First-principles data

monoclinic P21/c ZrO2 with 3.12% cation-site Sr doping and 1.56% of O sites vacant for charge compensation, coherent with the (001) plane of the polar phase at 0% biaxial strain, in its own most stable orientation, one SQS supercell (Zr31SrO63)
functional: DFT-r2SCAN
remark: not checked against measurements
computed band gap (counting any defect levels): 4.20 eV

TiBr4 + CH3CH(CH3)OH → Ti(CH3CH(CH3)O)Br3 + HBr (protonolysis, gas phase)
functional: ωB97M-V//ωB97X-D3(BJ)
remark: this method missed its lab check on transition metals' reaction enthalpies
reaction enthalpy at 298 K: -33.0 kJ/mol
Gibbs energy of reaction at 100 °C and 1 bar: -30.2 kJ/mol
Gibbs energy of reaction at 200 °C and 1 bar: -28.8 kJ/mol
Gibbs energy of reaction at 300 °C and 1 bar: -27.5 kJ/mol
Gibbs energy of reaction at 400 °C and 1 bar: -26.2 kJ/mol

surface-bound CH3CH(CH3)NH2 on aluminum-terminated θ-CuAl2(001)
functional: r2SCAN+rVV10//rev-vdW-DF2
remark: the same calculation in rev-vdW-DF2 missed its lab check
adsorption energy (negative if bound): -1.26 eV
formation energy (against CH4(g), NH3(g) and H2(g)): 1.08 eV

wurtzite GaN, Be_Ga center, charge -1, defect conc. 1E20 cm-3, w/o free-carrier scattering
functional: PBEsol (partly with r2SCAN force constants) + T-matrix and Boltzmann transport
remark: the same calculation in r2SCAN missed its lab check on dopants that give free carriers; the defect's scattering is probably a little low
mean phonon-defect scattering rate (1 THz): 0.040 ns⁻¹
mean phonon-defect scattering rate (1.5 THz): 0.20 ns⁻¹
mean phonon-defect scattering rate (2 THz): 0.63 ns⁻¹
mean phonon-defect scattering rate (3 THz): 2.9 ns⁻¹
mean phonon-defect scattering rate (4 THz): 13 ns⁻¹
mean phonon-defect scattering rate (6 THz): 57 ns⁻¹

amorphous In-Ga-Zn-O (In:Ga:Zn = 4:2:3), Zn atom (bonded to 4 O; 2.67 Å from the defect) at an O vacancy holding one H (charge +1; as H on metal; the missing O was bonded to 2 In and 1 Ga; nearest metals Ga at 1.7 Å, In at 2.2 Å, In at 2.3 Å, Zn at 2.7 Å and Zn at 3.5 Å)
functional: DFT-r2SCAN
remark: such values missed their lab check; a learned potential made the glass
quadrupole coupling C_Q of ⁶⁷Zn: 19.5 MHz
field-gradient asymmetry η: 0.61

amorphous ternary oxide containing gallium and zinc in a mole ratio of 1 to 2, O atom (bonded to 1 Ga and 3 Zn at 1.83 to 2.13 Å), defect-free quenched configuration #2
functional: DFT-r2SCAN
remark: such values missed their lab check; a learned potential made the glass
quadrupole coupling C_Q of ¹⁷O: 3.74 MHz
field-gradient asymmetry η: 0.37

W(110) (clean surface), tetrakis(tert-butoxo)hafnium adsorbed on a full inhibitor layer of trimethoxy(propyl)silane (bound by Si(nPr)(OMe)3 → SiC5H13O2* + CH2O* + ½ H2; 2.0 per nm²), less one molecule per cell,, 1.48 nm² surface unit cell, gas-phase pressure of 10 Pa
functional: transition-state theory on optB88-vdW//r2SCAN+rVV10
remark: not checked against measurements; the reference layer relaxed to a lower form; with estimated vibrations
log10 of the equilibrium fractional coverage by the intact molecule, ignoring reactions (250 °C): -2.4

α-cristobalite SiO2(101) with 4.9 single silanols per nm², etch step (*O)3Sn(OH) + HF(g) + H2O(g) → (*O)3SnF + H2O(g) + H2O(g) (HF replacing OH, with H2O as the proton's relay; Sn in place of the reacting Si atom), 1.63 nm² cell
functional: rev-vdW-DF2//r2SCAN+rVV10
remark: not checked against measurements; a lower adsorbed state, with the proton already passed, may exist
co-adsorption energy of both molecules before reaction (negative if bound): -1.54 eV

substitutional Cl at the Ti site 4.7 Å below the Si-terminated C54-TiSi2(111) surface, c > b > a cell setting, Cl does not stay on the site when relaxed
functional: rev-vdW-DF2
remark: this method missed its lab check on pure metals; the clean surface is partly reconstructed
substitution energy (Cl taken from gaseous HCl minus ½ H2, Ti returned to solid Ti): 5.50 eV

the reaction SiF2I* → SiF2* + I* on Ni/Si-terminated NiSi(010) (axes b < a < c)
functional: harmonic transition-state theory on r2SCAN+rVV10//rev-vdW-DF2
remark: the same calculation in rev-vdW-DF2 missed its lab check on barriers
log10 of the forward rate constant in s⁻¹ (200 °C): 10.8
log10 of the forward rate constant in s⁻¹ (300 °C): 11.1
log10 of the forward rate constant in s⁻¹ (400 °C): 11.4
log10 of the backward rate constant in s⁻¹ (300 °C, per site at unit coverages): 5.0

Ti–O bond cleavage in Ti(OH)2F-OTi(OH)3 (a cluster model of TiO2) by H2O2 in aqueous solution with the reagent's O–O bond left intact, pathway with the entering group first bound to the metal, at 1 M etchant with 3 more explicit waters
functional: LC-ωPBE-D3(BJ)/SMD//B3LYP-D4
remark: this method missed its lab check; includes the metal's uptake of water; the metal may hold too few waters; forms with a further bridge, which can be much lower, were left out
Gibbs energy of the reactant complex relative to the separated reactants (25 °C): 11.6 kJ/mol
Gibbs energy of the first transition state relative to the separated reactants (Ti-O forms, 25 °C): 19.3 kJ/mol
Gibbs energy of the first intermediate relative to the separated reactants (with the bond whole and a new group other than water on the metal, 25 °C): 8.3 kJ/mol
Gibbs energy of the second transition state relative to the separated reactants (H transfer, 25 °C): 18.7 kJ/mol
Gibbs energy of the second intermediate relative to the separated reactants (with the bond whole and a new group other than water on the metal, 25 °C): 8.2 kJ/mol
Gibbs energy of the third intermediate relative to the separated reactants (with the bond whole and a new group other than water on the metal, 25 °C): -44.3 kJ/mol

Si-I, (O_i–Au_Si) defect complex, charge +1, Cs symmetry, local vibrational mode: the 2nd highest of 2, mostly of atoms other than the defect's O
functional: HSE06 at r2SCAN's lattice
harmonic wavenumber (64-site cell, one k-point): 608 cm-1

interstitial O near the a-HfO2/a-InGaZnO4 interface, 0.5 Å into the amorphous HfO2 from interface 1, bonded to 1 O + 1 Zn at charge +2, bonded to 1 Hf + 1 In + 1 Zn at charge -2
functional: DFT-HSE06
remark: one site in one model; the glass itself may hold the carrier; includes a wider rearrangement of the stack; the defect moves or rebonds away from this site; not converged with the cell's size; its depth differs with its charge; this method missed its lab check; includes rebonding
mass-weighted displacement ΔQ between the charge states (0/-2): 30.6 amu^½ Å

hydroxyl-terminated α-Al2O3(0001) at a bridging OH coverage of 15.3 nm⁻², C atom (in a molecule with no bond to the surface; bonded to H and 2 O) of intact adsorbed HCOOH, adsorbate coverage of 0.73 per nm²
functional: r2SCAN on r2SCAN+rVV10 geometries
remark: less sure, as electrons probably drifted into a level that the hole pulls down
Bader charge of C (with the core hole, counting its charge): 0.51 e
adsorbate's gain of Bader electrons with the core hole (which overstates the charge transfer): 0.23

ZrO2 in Pca21, K on Zr's site
functional: DFT-r2SCAN
remark: this charge state isn't settled
distance from the K atom to its nearest neighbour, O (charge +3): 2.42 Å
displacement of the K atom from the lattice site (charge +3): 0.65 Å
distance from the K atom to its nearest neighbour, O (charge 0): 2.39 Å
displacement of the K atom from the lattice site (charge 0): 0.42 Å
distance from the K atom to its nearest neighbour, O (charge -1): 2.39 Å
displacement of the K atom from the lattice site (charge -1): 0.36 Å

the reaction BHOC(CF3)(CHC(CF3)(O))* → BOC(CF3)(CHC(CF3)(O))* + H* on Ru(0001)
functional: r2SCAN+rVV10//rev-vdW-DF2
remark: not checked against measurements
reaction energy (each species adsorbed separately): -0.06 eV

reaction Al(C2H5)3* + TiCpCl3* → Al(C2H5)3Cl* + TiCpCl2* on Al-terminated γ-TiAl(110)
functional: r2SCAN+rVV10//rev-vdW-DF2
remark: the same calculation in rev-vdW-DF2 missed its lab check; the energy of spin polarization is rev-vdW-DF2's; may be too high, as its change with spin is borrowed; only an estimate, as no saddle converged; the slab's lower magnetic state isn't used
activation barrier from the separately adsorbed reactants: 0.40 eV

RuAl in #221, Mg diffusing by the vacancy mechanism, substitutional on the Ru site, paired with a Ru vacancy, chemical potentials limited by the elemental phases or spontaneous vacancy formation, competing compounds neglected
functional: DFT-r2SCAN
remark: this method missed its lab check; an upper bound; diffusion in real samples may be far faster
activation energy of diffusion with equilibrium vacancies (Ru-rich): 3.82 eV
activation energy of diffusion with equilibrium vacancies (Al-rich): 2.40 eV

the gas-phase reaction Al(C2H5)2(EtCp) → Al(cyclo[C(CH2CH2)CHCHCHCH])(C2H5) + C2H6
functional: r2SCAN-D4//PBE0-D3(BJ)
remark: not checked against measurements
reaction enthalpy at 298 K: 54.8 kJ/mol

(111) surface of brookite (Pbca) TiO2, long axis a, bare, lowest termination found
functional: r2SCAN+rVV10
remark: not checked against measurements
surface energy: 1.22 J/m²

a (111) superlattice of perovskite SrTiO3 and BaZrO3, 3 and 1 cation planes in turn, stress-free, space group P1, pseudocubic axes a ≤ b ≤ c
functional: DFT-PBEsol
remark: not checked against measurements; functionals disagree on how polar it is; the cell is polar, so this may be a frozen ferroelectric's response; its symmetry isn't settled; omits the quantum motion that keeps real SrTiO3 non-polar
ionic polarization from formal charges: 9.1 μC/cm²

fluorinated ZnO(10-10) (wurtzite, rearranged, with F) + 0.7 adsorbed HF per nm², reaction HF(g) → HF(surface, split or whole), 1.34 nm² supercell
functional: HSE06//r2SCAN+rVV10
remark: not checked against measurements; a rebuilt layer, which a real surface needn't reach
mean reaction energy (from zero up to this coverage): -1.11 eV

the Σ43 (556)[1-10] symmetric tilt grain boundary in bcc Nb
functional: DFT-r2SCAN
remark: not checked against measurements; a lower structure may exist
work of separation: 3.74 J/m²

adsorbed COOH on Al/Co-terminated CoAl(110)
functional: rev-vdW-DF2
remark: this method missed its lab check
formation energy (against H2O(g), CH4(g) and H2(g)): 0.88 eV